Simulation summary

[PBEsol] MgCu4In (311) (#216): surface energy = 1.45 J m-2
[r2SCAN] strontium diselenite (010) (#2): surface energy = 0.28 J m-2
[r2SCAN] Hf3Pd3Al2 (#193): magnetization M = 0.00 μ_B/atom
[r2SCAN+rVV10] MgCd3Te4 (#215), interstitial copper: interstitial copper binding energy = -2.28 eV, effective volume of one added copper atom = 18.5 Å^3, M_tot(host cell + one Cu atom) − M_tot(host cell) = 0.00 μB
[r2SCAN] TiTaTc2 (#225): shear modulus G = 106 GPa, Young's modulus E = 279 GPa
[r2SCAN] Tb2CuAl (P4/mmm), (101) surface: surface energy = 1.32 J m-2
[r2SCAN] NaGeAs (P63mc), (10-10) surface: surface energy = 0.62 J m-2
[r2SCAN] Nd4TiSn3O14 (10-11) (#166) (remark: may be polar): surface energy = 1.34 J m-2
[r2SCANh] BiInTe (#62): magnetization M = 0.00 μ_B/atom
[r2SCAN] La2Mn3ZnGe4 (102) (#115): surface energy = 1.14 J m-2
[r2SCAN] A15 V3Au: magnetization M = 0.00 μ_B/atom
[HSEsol] In2O(PO4) (#2): E_form = -2.02 eV atom⁻¹
[HSE06] HfOS (P213): calculated minimum direct band gap = 4.78 eV
[r2SCAN] Zr5Co4Ni (#123): charge-current spin polarization Pj (majority spin positive) = 0.00 %, smallest unscreened plasma frequency for any polarisation direction = 2.22 eV, maximum plasma frequency over all directions = 4.56 eV, resistivity scaling figure of merit ρ0 × λ = 13.0 10⁻¹⁶ Ω m², resistivity times electron mean free path along the axis where the product is smallest = 9.7 10⁻¹⁶ Ω m², (ρλ)_max (worst axis) = 42.5 10⁻¹⁶ Ω m²
[r2SCAN] NaGe2N3 (Cmc21): STH level depth = 1.18 eV, self-trapped hole (STH) binding energy = 0.43 eV
[r2SCANh] RbNdS2 (#166) (remark: 4f moments left out): magnetization M = 0.00 μ_B/atom
[r2SCAN+rVV10] Mg2HgCdS4 (#31): mean atomic volume = 23.9 Å3/atom
[r2SCAN] Zn2SeS (I-42d), (110) surface: surface energy = 0.48 J m-2
[r2SCAN+rVV10] xenon(II) fluoride nitrate (#14): calculated VBM–CBM gap = 3.10 eV
[r2SCAN] Sr3Pd2Zn2P4 (#164): shear modulus G = 41 GPa, Young's modulus E = 104 GPa
[the study of a defect (r2SCAN, against HSE06's band edges, with one trapped carrier's self-interaction removed)] ZnAlAsSe (#160), bismuth substituting for selenium: E_form (mid-gap Fermi level, growth conditions favoring the defect) = 1.34 eV
[mBJ] Ba3Bi2O8 (R-3m): calculated Eg^dir − Eg (mBJ) = 0.00 eV
[r2SCANh] CaMg17Zn18Se18S18 (#156): calculated E_gap with SO coupling = 3.05 eV, calculated density = 3.65 g/cm³, E_hull (compound itself excluded from the hull) = 34 meV/atom
[r2SCAN] Bi7TiSi8O28 (#1): mean atomic volume = 13.2 Å3/atom